DFT results

Q: What does HSE06 ΔSCF on r2SCAN+rVV10 geometries give for an N atom (bonded to 2 H and C, and to Hf of the surface; donating 2 H bonds to F) of intact adsorbed aniline on surface-fluorinated (-111)-oriented monoclinic HfO2 (fluorine areal density 18.3 nm⁻²) (areal coverage of 0.76 per square nanometer) (remark: its lab check passed, but had no case like this; the surface is metastable, as it has a lower form; a bond of the surface opens)?
A: The N 1s XPS binding energy referred to the vacuum level of the surface before adsorption and calibrated to a single measured peak is 406.99 eV.

Q: What does PBEsol ΔSCF on r2SCAN+rVV10 geometries give for an N atom (bonded to 3 H, and to Al of the surface) of intact adsorbed NH3 on clean NiAl(110) surface (areal coverage of 1.08 per square nanometer) (remark: its lab check passed, but had no case like this)?
A: The N 1s core-level binding energy (CLBE, Fermi-level reference, aligned to one measured peak) is 400.52 eV.

Q: What does r2SCAN ΔSCF on r2SCAN+rVV10 geometries give for an N atom (bonded to 2 C, and to Al of the surface) of intact adsorbed pyridine on clean AlN(10-10) surface (areal coverage of 1.08 per square nanometer) (remark: its lab check passed, but had no case like this; less sure, as electrons probably drifted into a level that the hole pulls down)?
A: The N 1s XPS binding energy referred to the vacuum level of the surface before adsorption and calibrated to a single measured peak is 405.43 eV, the N 1s chemical shift referenced to the substrate's own N 1s line is 4.32 eV and the final-state (screening) contribution to the N 1s binding energy shift from the substrate line is 0.52 eV.

Q: What does RPBE ΔSCF on r2SCAN+rVV10 geometries give for a surface N atom (bonded to 5 Ti, and to Zr of the adsorbate; 0.2 Å above the adsorbate-free surface's top heavy atom) beside intact adsorbed ZrCp(NMe2)3 on clean TiN(100) surface (areal coverage of 0.86 per square nanometer) (remark: its lab check passed, but had no case like this)?
A: The N 1s core-level binding energy (CLBE, Fermi-level reference, aligned to one measured peak) is 397.31 eV and the N 1s chemical shift referenced to the substrate's own N 1s line is 0.09 eV.